Computed values

| formula | system | functional | remark | result |
|---|---|---|---|---|
| gas-phase reaction SnH3I → SnH2I + H | - | r2SCAN-D4//PBE0-D3(BJ) | - | bond dissociation enthalpy at 298 K 291.6 kJ/mol |
| gas-phase reaction ZnH(NiPr2) → ZnH + NiPr2 | - | PBE0-D3(BJ) | not checked against measurements | bond dissociation enthalpy at 298 K 286.8 kJ/mol; reaction entropy at 298 K and 1 bar 163 J/(mol K) |
| gas-phase reaction TaF5(py) → TaF5 + pyridine | py: pyridine | ωB97M-V//PBE0-D3(BJ) | not checked against measurements | bond dissociation enthalpy at 298 K 140.4 kJ/mol; Gibbs energy of reaction at 298 K and 1 bar 91 kJ/mol; Gibbs energy of reaction at 500 K and 1 bar 57 kJ/mol; Gibbs energy of reaction at 700 K and 1 bar 23 kJ/mol |
| gas-phase reaction ZnCl2(NCMe) → ZnCl2 + MeCN | NCMe: acetonitrile | ωB97M(2)//PBE0-D3(BJ) | not checked against measurements | bond dissociation enthalpy at 298 K 58.7 kJ/mol |
| gas-phase reaction SeMe(iPr) → SeMe + iPr | - | CCSD(T)//PBE0-D3(BJ) | - | bond dissociation enthalpy at 298 K 255.6 kJ/mol |
| the gas-phase reaction TiCp2Cl2 → TiCpCl2 + Cp | - | CCSD(T)//PBE0-D3(BJ) | not checked against measurements | bond dissociation enthalpy at 298 K 258.6 kJ/mol |
| gas-phase reaction ZrF4(NMe3) → ZrF4 + NMe3 | - | CCSD(T)//PBE0-D3(BJ) | not checked against measurements | bond dissociation enthalpy at 298 K 118.5 kJ/mol |
| gas-phase reaction TiCl(OH)3 → TiCl(OH)2 + OH | - | r2SCAN-D4//PBE0-D3(BJ) | not checked against measurements | bond dissociation enthalpy at 298 K 451.8 kJ/mol |
| gas-phase reaction GeMe3(CF3) → GeMe3 + CF3 | - | ωB97M(2)//PBE0-D3(BJ) | - | bond dissociation enthalpy at 298 K 350.8 kJ/mol |
| the gas-phase reaction V(NtBu)(OtBu)3 → V(NtBu)(OtBu)2 + OtBu | - | ωB97M-V//PBE0-D3(BJ) | not checked against measurements | bond dissociation enthalpy at 298 K 337.9 kJ/mol; Gibbs energy of reaction at 298 K and 1 bar 270 kJ/mol; Gibbs energy of reaction at 500 K and 1 bar 223 kJ/mol; Gibbs energy of reaction at 700 K and 1 bar 176 kJ/mol |
| the gas-phase reaction TiEt(NMe2)3 → TiEt(NMe2)2 + NMe2 | - | r2SCAN-D4//PBE0-D3(BJ) | not checked against measurements | bond dissociation enthalpy at 298 K 334.7 kJ/mol |
| gas-phase reaction In(hfac) → In + hfac | hfac: hexafluoroacetylacetonato | CCSD(T)//PBE0-D3(BJ) | not checked against measurements; spin-orbit coupling is treated only roughly | bond dissociation enthalpy at 298 K 409.2 kJ/mol |
| gas-phase reaction BrF3 → BrF2 + F | - | ωB97M-V//PBE0-D3(BJ) | not checked against measurements | bond dissociation enthalpy at 298 K 234.7 kJ/mol; Gibbs energy of reaction at 298 K and 1 bar 193 kJ/mol; Gibbs energy of reaction at 500 K and 1 bar 164 kJ/mol; Gibbs energy of reaction at 700 K and 1 bar 136 kJ/mol |
| gas-phase reaction Cu(guan)2 → Cu(guan) + guan | guan: N,N'-diisopropyl-2-dimethylamidoguanidinato | r2SCAN-D4//PBE0-D3(BJ) | not checked against measurements | bond dissociation enthalpy at 298 K 304.1 kJ/mol |
| gas-phase reaction GaH3(OMe2) → GaH3 + Me2O | - | r2SCAN-D4//PBE0-D3(BJ) | this method missed its lab check | bond dissociation enthalpy at 298 K 67.4 kJ/mol |
| gas-phase reaction SeCl(OtBu) → SeCl + OtBu | - | PBE0-D3(BJ) | not checked against measurements | bond dissociation enthalpy at 298 K 225.3 kJ/mol; reaction entropy at 298 K and 1 bar 165 J/(mol K) |
| gas-phase reaction SiH2(AsH3) → SiH2 + AsH3 | - | CCSD(T)//PBE0-D3(BJ) | not checked against measurements; a species has a lower, rearranged form | bond dissociation enthalpy at 298 K 72.0 kJ/mol |
| gas-phase reaction SiH2(OMe2) → SiH2 + Me2O | - | r2SCAN-D4//PBE0-D3(BJ) | not checked against measurements | bond dissociation enthalpy at 298 K 90.9 kJ/mol |
| the gas-phase reaction In(tfac)3 → In(tfac)2 + tfac | tfac: trifluoroacetylacetonato | ωB97M(2)//PBE0-D3(BJ) | not checked against measurements | bond dissociation enthalpy at 298 K 383.5 kJ/mol |
| gas-phase reaction ScCl2(NH2) → ScCl2 + NH2 | - | ωB97M(2)//PBE0-D3(BJ) | not checked against measurements | bond dissociation enthalpy at 298 K 426.1 kJ/mol |
| the gas-phase reaction AlH3(OH2) → AlH3 + H2O | - | PBE0-D3(BJ) | this method missed its lab check | bond dissociation enthalpy at 298 K 78.0 kJ/mol; reaction entropy at 298 K and 1 bar 114 J/(mol K) |
| gas-phase reaction AsMe2(NEtMe) → AsMe2 + NEtMe | - | ωB97M(2)//PBE0-D3(BJ) | not checked against measurements | bond dissociation enthalpy at 298 K 246.7 kJ/mol |
| gas-phase reaction Sb(OSiMe3)3 → Sb(OSiMe3)2 + OSiMe3 | - | ωB97M(2)//PBE0-D3(BJ) | not checked against measurements | bond dissociation enthalpy at 298 K 408.7 kJ/mol |
| the gas-phase reaction Ni(CO)3(py) → Ni(CO)3 + pyridine | py: pyridine | ωB97M(2)//PBE0-D3(BJ) | this method missed its lab check | bond dissociation enthalpy at 298 K 120.8 kJ/mol |
| gas-phase reaction MoCl3(NH2)2 → MoCl3(NH2) + NH2 | - | r2SCAN-D4//PBE0-D3(BJ) | not checked against measurements | bond dissociation enthalpy at 298 K 246.3 kJ/mol |
| gas-phase reaction TaCl4(OSiH3) → TaCl3(OSiH3) + Cl | - | r2SCAN-D4//PBE0-D3(BJ) | - | bond dissociation enthalpy at 298 K 385.5 kJ/mol |
| the gas-phase reaction ReCp(CO)2(NMe3) → ReCp(CO)2 + NMe3 | - | CCSD(T)//PBE0-D3(BJ) | not checked against measurements | bond dissociation enthalpy at 298 K 186.4 kJ/mol |
| gas-phase reaction SiHBr3 → SiHBr2 + Br | - | PBE0-D3(BJ) | - | bond dissociation enthalpy at 298 K 368.0 kJ/mol; reaction entropy at 298 K and 1 bar 147 J/(mol K) |
| gas-phase reaction SbMe2(tBu) → SbMe2 + tBu | - | ωB97M-V//PBE0-D3(BJ) | - | bond dissociation enthalpy at 298 K 212.2 kJ/mol; Gibbs energy of reaction at 298 K and 1 bar 154 kJ/mol; Gibbs energy of reaction at 500 K and 1 bar 114 kJ/mol; Gibbs energy of reaction at 700 K and 1 bar 75 kJ/mol |
| gas-phase reaction BCl(NMe2)2 → BCl(NMe2) + NMe2 | - | ωB97M(2)//PBE0-D3(BJ) | not checked against measurements | bond dissociation enthalpy at 298 K 471.1 kJ/mol |
| gas-phase reaction Co(MeCp)2 → Co(MeCp) + MeCp | - | PBE0-D3(BJ) | not checked against measurements; a ground state's spin is unsure | bond dissociation enthalpy at 298 K 346.2 kJ/mol; reaction entropy at 298 K and 1 bar 211 J/(mol K) |
| gas-phase reaction Hf(iBu)(NMe2)3 → Hf(NMe2)3 + iBu | - | ωB97M(2)//PBE0-D3(BJ) | not checked against measurements | bond dissociation enthalpy at 298 K 325.5 kJ/mol |